Computed values

Crystal & Space group & Functional & Volume [Å³/atom] \\
\hline
Tl3ReO5 & P21 & r2SCAN meta-GGA & 22.1 \\